Simulation summary

triclinic Ru₂Cu₂O₅ (No. 2) | DFT-r2SCAN | average volume per atom 12.4 A^3/atom
triclinic W₃Nb₆Sr₃NaTe₃O₃₆ (No. 1) | DFT-r2SCAN | average volume per atom 13.4 A^3/atom
hexagonal Ga₂Fe₃Ge (No. 191) | DFT-r2SCAN (remark: the magnetic order is undecided) | net spin moment 0.97 Bohr magnetons per atom
trigonal Al₆Ni₂O₁₁ (No. 147), elements: metals | r²SCAN+U | minimum anti-site pair energy 0.39 eV
tetragonal PtPdMn (No. 139) | DFT-r2SCAN | maximum local moment m_max 4.18 μ_B | magnetic polarization J 0.62 T | absolute spin polarisation at the Fermi level 15 % | energy by which FM order is favored over the best competing order -122 meV per magnetic atom
Hf2TeSe (P-6m2), (10-10) surface | DFT-r2SCAN | surface formation energy 1.24 J m-2
orthorhombic CoNiSe₄ (No. 29) | DFT-r2SCAN | net spin moment 0.17 Bohr magnetons per atom
tetragonal MnMo₃ (No. 129) | DFT-r2SCAN | compression modulus 200 GPa
hematite (Fe₂O₃), (011̄2) facet | r²SCAN+U | surface formation energy 1.32 J m-2 [lab value: Fe2O3 (R-3c): mean surface energy = 1.357 J/m²]
cubic CrLi₇N₄ (No. 215) | DFT-r2SCAN | net spin moment 0.08 Bohr magnetons per atom
trigonal WBi₂Te₅ (No. 143) | r²SCAN+rVV10 | heat of formation -0.07 eV atom⁻¹
monoclinic Al₃Mg₃N₅ (No. 7) | DFT-HSE06 | calculated band gap Eg 3.52 eV
cubic GaCo₂Ge (No. 225) | DFT-r2SCAN | calculated band gap Eg 0.00 eV
rhombohedral CsGeBr₃ (No. 160) | G0W0@r²SCAN, before the exciton | calculated G0W0 band gap without excitonic effects 2.20 eV
Cs8PtAu6 (Fm-3m) | DFT-r2SCAN | average volume per atom 51.6 A^3/atom
Mn2Au2O5 (P2/c) | r²SCAN+U (remark: the magnetic order is undecided) | net spin moment 0.00 Bohr magnetons per atom